{"formula": "CuGaSiTe4", "sg": "Pc", "case": "(010) surface, slab: large", "xc": "the study of adsorption in HSE06 (starting from r2SCAN+rVV10's structures)", "adsorption energy of CO by HSE06 [eV]": -0.01}
{"formula": "ZrO4Se", "sg": "Pnma", "xc": "r2SCAN+rVV10", "volume [Å³ per atom]": 14.8}
{"formula": "LiSiB6", "sg": "Cmce", "xc": "r2SCAN+rVV10", "formation energy [eV per atom]": -0.23}
{"formula": "Gd2Fe2I", "sg": "P63/mmc", "xc": "r2SCAN", "shear modulus [GPa]": 20, "Young's modulus [GPa]": 50}
{"formula": "AlTi5Sb3", "sg": "P63/mcm", "xc": "r2SCAN", "volume [Å³ per atom]": 17.9}
{"formula": "LiGdAg2Ir2S6O24", "sg": "Cc", "xc": "r2SCAN", "shear modulus [GPa]": 30, "Young's modulus [GPa]": 77}
{"formula": "Ba4GeO3", "sg": "P21/m", "case": "(103) surface", "xc": "r2SCAN", "adsorption energy of whole NH3 in r2SCAN [eV]": -0.80}
{"formula": "Pb3Ir2Te3", "sg": "R-3", "xc": "r2SCAN+rVV10", "volume [Å³ per atom]": 27.2}
{"formula": "Zn3Hg", "sg": "P63/mmc", "xc": "r2SCAN+rVV10", "net magnetic moment [μB per atom]": 0.00}
{"formula": "Ni2Y", "sg": "P6/mmm", "xc": "LDA", "bulk modulus [GPa]": 125}
{"formula": "AlInS3", "sg": "P61", "xc": "HSE06", "volume [Å³ per atom]": 25.1}
{"formula": "FeNdSi", "sg": "P4/nmm", "case": "compare: mixture", "xc": "BEEF-vdW", "formation energy in BEEF-vdW [eV per atom]": -0.519, "spread of the formation energy over BEEF-vdW's ensemble [eV per atom]": 0.089, "spread of the energy above the mixture of its competing phases [meV per atom]": 29, "share of the ensemble in which it lies below the mixture of its competing phases [%]": 77}